At the harmonic transition-state theory on RPBE//rev-vdW-DF2 level, the reaction Ir(hfac)(CO)2* → Ir(hfac)(CO)* + CO* on Ir(211) precovered with 7.7 CO per nm² (1.82 nm² cell, hfac: hexafluoroacetylacetonate) (remark: it may split as it lands; may be too fast, as any rise to the separated fragments isn't counted; the reactant is unbound in this method, so this means little) shows a log10(k$_{1}$/s⁻¹), forward step, T = 200 °C of 10.4, a log10(k$_{1}$/s⁻¹), forward step, T = 300 °C of 10.8 and a log10(k$_{1}$/s⁻¹), forward step, T = 400 °C of 11.2.
At the harmonic transition-state theory on r2SCAN+rVV10//rev-vdW-DF2 level, NH$_{2}$* + O* → NH* + OH* over Al/Cu-terminated η2-CuAl(001), axes labelled so that b < c < a (remark: the same calculation in rev-vdW-DF2 missed its lab check on barriers) shows a 200 °C forward rate constant per site at unit coverages, log10(k/s⁻¹) of 3.4, a 300 °C forward rate constant per site at unit coverages, log10(k/s⁻¹) of 5.1, a 400 °C forward rate constant per site at unit coverages, log10(k/s⁻¹) of 6.2 and a 300 °C reverse rate constant per site at unit coverages, log10(k/s⁻¹) of 11.1.
According to harmonic transition-state theory on optB88-vdW//rev-vdW-DF2, the reaction Ru(C2H5)Cp(CO)2* → Ru(C2H5)Cp(CO)* + CO* on Ru(10-15) precovered with 8.9 NH per nm² (surface cell area 1.69 nm²) (remark: the same calculation in rev-vdW-DF2 missed its lab check on clean surfaces' barriers; may be too fast, as any rise to the separated fragments isn't counted) has a log10(k$_{1}$/s⁻¹), forward step, T = 200 °C of 9.7, a log10(k$_{1}$/s⁻¹), forward step, T = 300 °C of 10.4, a log10(k$_{1}$/s⁻¹), forward step, T = 400 °C of 10.9 and a log10 of the reactive sticking probability at 300 °C, assuming no blocking by the layer of 0.0.
At the harmonic transition-state theory on RPBE//rev-vdW-DF2 level, the reaction Al(CH3CH(CH2)CH3)(iPr-amd)* → Al(iPr-amd)* + CH3CH(CH2)CH3* on Al/Cu-terminated θ-CuAl2(101) (iPr-amd: N,N'-diisopropylacetamidinate) shows a log10(k$_{1}$/s⁻¹), forward step, T = 200 °C of 9.5, a log10(k$_{1}$/s⁻¹), forward step, T = 300 °C of 10.2, a log10(k$_{1}$/s⁻¹), forward step, T = 400 °C of 10.8 and a 300 °C reverse rate constant per site at unit coverages, log10(k/s⁻¹) of 6.2.
According to harmonic transition-state theory on optB88-vdW//rev-vdW-DF2, the reaction Al(N(CH3)2)3* + Ni(tmeda)Cl2* → Al(N(CH3)2)3Cl* + Ni(tmeda)Cl* on Al-terminated Ni2Al3(10-11) (tmeda: tetramethylethylenediamine) (remark: the same calculation in rev-vdW-DF2 missed its lab check on barriers; only an estimate, as no saddle converged) has a 200 °C forward rate constant per site at unit coverages, log10(k/s⁻¹) of -35.7, a 300 °C forward rate constant per site at unit coverages, log10(k/s⁻¹) of -27.5, a 400 °C forward rate constant per site at unit coverages, log10(k/s⁻¹) of -21.8 and a 300 °C reverse rate constant per site at unit coverages, log10(k/s⁻¹) of -26.7.
At the harmonic transition-state theory on RPBE//rev-vdW-DF2 level, CHCCH* → CHC* + CH* on O-precovered (13.0 nm⁻²) Ni/Si-terminated NiSi(111) (surface cell area 1.16 nm²) (remark: the surface itself rearranges; the layer rearranges into a lower form than its reference; the layer has a lower arrangement that the search missed; the barrier may be too high, as the path starts above the reactants' lowest state; counts from the reactant's rearranged layer; the top may be too high, as its layer is in a higher form than the reactant's; may include a further rebuilding of the surface) shows a log10(k$_{1}$/s⁻¹), forward step, T = 200 °C of -12.2, a log10(k$_{1}$/s⁻¹), forward step, T = 300 °C of -7.8 and a log10(k$_{1}$/s⁻¹), forward step, T = 400 °C of -4.6.
At the harmonic transition-state theory on RPBE//rev-vdW-DF2 level, the reaction H2* → 2 H* on Si-terminated Mo3Si(110) precovered with 17.7 H per nm² (surface cell area 1.35 nm²) (remark: an adsorbed state may be short-lived; the layer rearranges into a higher form than its reference, and a lower one may exist; the search may have missed a lower arrangement of the layer) shows a log10(k$_{1}$/s⁻¹), forward step, T = 200 °C of 7.7, a log10(k$_{1}$/s⁻¹), forward step, T = 300 °C of 8.6 and a log10(k$_{1}$/s⁻¹), forward step, T = 400 °C of 9.2.
At the harmonic transition-state theory on optB88-vdW//rev-vdW-DF2 level, Si$_{3}$H$_{8}$* → SiH$_{3}$SiHSiH$_{3}$* + H* on Co/Si-terminated CoSi(100) with 3.4 preadsorbed CO per nm² (surface cell area 1.17 nm²) (remark: the same calculation in rev-vdW-DF2 missed its lab check on clean surfaces' barriers; it may split as it lands; the barrier may be too low, as DFT didn't follow the whole path) shows a log10(k$_{1}$/s⁻¹), forward step, T = 200 °C of 12.5, a log10(k$_{1}$/s⁻¹), forward step, T = 300 °C of 12.8 and a log10(k$_{1}$/s⁻¹), forward step, T = 400 °C of 13.0.
According to harmonic transition-state theory on optB88-vdW//rev-vdW-DF2, Mo(CO)6* → Mo(CO)5* + CO* on silicon-terminated tetragonal MoSi2(112) with 6.1 preadsorbed Cl/nm² (simulation cell of 1.65 nm² in the surface plane) (remark: the same calculation in rev-vdW-DF2 missed its lab check on clean surfaces' barriers; the surface itself rearranges; the search may have missed a lower arrangement of the layer; may include a further rebuilding of the surface; may be too fast, as any rise to the separated fragments isn't counted) has a log10(k$_{1}$/s⁻¹), forward step, T = 200 °C of -2.9, a log10(k$_{1}$/s⁻¹), forward step, T = 300 °C of 0.0, a log10(k$_{1}$/s⁻¹), forward step, T = 400 °C of 2.0 and a log10 of the reactive sticking probability at 300 °C, assuming no blocking by the layer of -10.9.
At the harmonic transition-state theory on r2SCAN+rVV10//rev-vdW-DF2 level, the reaction MoO2(acac)2* → MoO(acac)2* + O* on Mo(110) precovered with 24.0 B per nm² (1.75 nm² cell, acac: acetylacetonate) (remark: the same calculation in rev-vdW-DF2 missed its lab check on clean surfaces' barriers; a ligand has nearly left the adsorbed molecule; the barrier may be too high, as the path starts above the reactants' lowest state; the search may have missed a lower arrangement of the layer; may be too fast, as any rise to the separated fragments isn't counted) shows a log10(k$_{1}$/s⁻¹), forward step, T = 200 °C of -3.5, a log10(k$_{1}$/s⁻¹), forward step, T = 300 °C of -0.7 and a log10(k$_{1}$/s⁻¹), forward step, T = 400 °C of 1.3.
According to harmonic transition-state theory on rev-vdW-DF2, CO(ad) → C(ad) + O(ad) on Rh(211) (CO precoverage: 9.4 nm⁻²) (surface cell area 1.07 nm²) (remark: this method missed its lab check on clean surfaces' barriers; the barrier may be too high, as the path starts above the reactants' lowest state) has a log10(k$_{1}$/s⁻¹), forward step, T = 200 °C of -13.7, a log10(k$_{1}$/s⁻¹), forward step, T = 300 °C of -9.1, a log10(k$_{1}$/s⁻¹), forward step, T = 400 °C of -5.9, a 300 °C reverse rate constant per site at unit coverages, log10(k/s⁻¹) of 0.2 and a log10 of the reactive sticking probability at 300 °C, assuming no blocking by the layer of -12.1.
According to harmonic transition-state theory on r2SCAN+rVV10//rev-vdW-DF2, the reaction Zr(N(CH3)2)2(Cp)* → Zr(N(CH3)2)(Cp)* + N(CH3)2* on Al-terminated D023-ZrAl3(110) (remark: the same calculation in rev-vdW-DF2 missed its lab check on barriers) has a log10(k$_{1}$/s⁻¹), forward step, T = 200 °C of 4.2, a log10(k$_{1}$/s⁻¹), forward step, T = 300 °C of 5.9, a log10(k$_{1}$/s⁻¹), forward step, T = 400 °C of 7.1 and a 300 °C reverse rate constant per site at unit coverages, log10(k/s⁻¹) of -2.2.
At the harmonic transition-state theory on rev-vdW-DF2 level, the dissociation of adsorbed CH$_{3}$C(CH$_{3}$)NCH into adsorbed CH$_{3}$C(CH$_{3}$)N and CH on the Al-terminated NiAl(100) surface (remark: this method missed its lab check on barriers; a structure isn't fully relaxed) shows a log10(k$_{1}$/s⁻¹), forward step, T = 200 °C of 5.1, a log10(k$_{1}$/s⁻¹), forward step, T = 300 °C of 6.6, a log10(k$_{1}$/s⁻¹), forward step, T = 400 °C of 7.7 and a 300 °C reverse rate constant per site at unit coverages, log10(k/s⁻¹) of -3.8.
According to harmonic transition-state theory on r2SCAN+rVV10//rev-vdW-DF2, the dissociation of adsorbed CHOH into adsorbed HCO and H on the Al/Ru-terminated RuAl(110) surface (remark: the same calculation in rev-vdW-DF2 missed its lab check on barriers; the slab's lower magnetic state isn't used; further bonds break past the saddle) has a log10(k$_{1}$/s⁻¹), forward step, T = 200 °C of 6.1, a log10(k$_{1}$/s⁻¹), forward step, T = 300 °C of 7.3, a log10(k$_{1}$/s⁻¹), forward step, T = 400 °C of 8.3 and a 300 °C reverse rate constant per site at unit coverages, log10(k/s⁻¹) of -2.3.
According to harmonic transition-state theory on r2SCAN+rVV10//rev-vdW-DF2, the dissociation of adsorbed Hf(NH$_{3}$)Cl$_{3}$ into adsorbed Hf(NH$_{3}$)Cl$_{2}$ and Cl on the Hf/N-terminated HfN(100) surface (remark: the same calculation in rev-vdW-DF2 missed its lab check on barriers) has a log10(k$_{1}$/s⁻¹), forward step, T = 200 °C of 7.9, a log10(k$_{1}$/s⁻¹), forward step, T = 300 °C of 8.7, a log10(k$_{1}$/s⁻¹), forward step, T = 400 °C of 9.2 and a 300 °C reverse rate constant per site at unit coverages, log10(k/s⁻¹) of 7.8.
At the harmonic transition-state theory on RPBE//rev-vdW-DF2 level, the reaction SiH2Cl2* → SiHCl2* + H* on Si-terminated tetragonal WSi2(112) precovered with 14.5 O per nm² (1.24 nm² cell) (remark: the surface itself rearranges; it may split as it lands; the layer has a lower arrangement that the search missed; the barrier may be too high, as the path starts above the reactants' lowest state; the layer rearranges into a higher form than its reference, and a lower one may exist; may include a further rebuilding of the surface; the reactant is unbound in this method, so this means little) shows a log10(k$_{1}$/s⁻¹), forward step, T = 200 °C of -17.0, a log10(k$_{1}$/s⁻¹), forward step, T = 300 °C of -11.9 and a log10(k$_{1}$/s⁻¹), forward step, T = 400 °C of -8.3.
According to harmonic transition-state theory on rev-vdW-DF2, the reaction TiF4* + SiH3* → TiF3* + SiH3F* on Si/Ti-terminated C54-TiSi2(131) (axes a < b < c) (remark: this method missed its lab check on barriers) has a 200 °C forward rate constant per site at unit coverages, log10(k/s⁻¹) of 0.9, a 300 °C forward rate constant per site at unit coverages, log10(k/s⁻¹) of 3.1, a 400 °C forward rate constant per site at unit coverages, log10(k/s⁻¹) of 4.6 and a 300 °C reverse rate constant per site at unit coverages, log10(k/s⁻¹) of 4.7.
At the harmonic transition-state theory on RPBE//rev-vdW-DF2 level, the reaction Pt(CH3)2(CO)2* → Pt(CH3)2(CO)* + CO* on Si-terminated PtSi(011) (axes b < a < c) precovered with 17.7 Pt per nm² (surface cell area 1.58 nm²) (remark: an adsorbed state may be short-lived; it may split as it lands; may be too fast, as any rise to the separated fragments isn't counted) shows a log10(k$_{1}$/s⁻¹), forward step, T = 200 °C of 11.7, a log10(k$_{1}$/s⁻¹), forward step, T = 300 °C of 11.9 and a log10(k$_{1}$/s⁻¹), forward step, T = 400 °C of 12.0.
At the harmonic transition-state theory on r2SCAN+rVV10//rev-vdW-DF2 level, Al(CH$_{3}$)$_{2}$Cl* → Al(CH$_{3}$)Cl* + CH$_{3}$* over CoAl(110) terminated by Al and Co, CO precoverage 6.6 nm⁻² (surface cell area 0.91 nm²) (remark: the same calculation in rev-vdW-DF2 missed its lab check on clean surfaces' barriers; the saddle has no imaginary mode on a rigid slab; the layer rearranges into a higher form than its reference, and a lower one may exist; the slab's lower magnetic state isn't used; may be too fast, as any rise to the separated fragments isn't counted) shows a log10(k$_{1}$/s⁻¹), forward step, T = 200 °C of 11.1, a log10(k$_{1}$/s⁻¹), forward step, T = 300 °C of 11.1, a log10(k$_{1}$/s⁻¹), forward step, T = 400 °C of 11.1 and a log10 of the reactive sticking probability at 300 °C, assuming no blocking by the layer of 0.0.